First-principles data

At the MACE-MPA-0 (machine-learned potential) level, In6GaAlN8 (P3m1) shows a lowest ω_opt(Γ) (< 0 if imaginary) of 77.99 1/cm.

According to DFT-PBEsol, Na₂SnTeO₆ (R3̄, #148) (remark: doubtful) has a total (electronic + ionic) dielectric constant of 26.3.

According to DFT (LDA), SrSnS₃ (R3m, #160) has a harmonic mean of the directional hole effective masses of 1.189 mₑ.

According to DFT-PBEsol, Sc2InGa3N6 (Pm) has a volume of 10.6 Å³/atom.